We ran LAK on r2SCAN geometries on a Ga atom (bonded to 4 O; 3.25 Å from the defect) at an O vacancy holding one H (charge +1; as H on metal; the missing O was bonded to 3 In; nearest metals In at 2.0 Å, In at 2.2 Å, In at 2.3 Å, Ga at 3.2 Å and Zn at 3.6 Å) in low-density amorphous InGaZnO4 (4.75 g/cm³) (remark: such values missed their lab check; a learned potential made the glass) and found that its gallium-71 quadrupolar coupling C_Q is 17.8 MHz.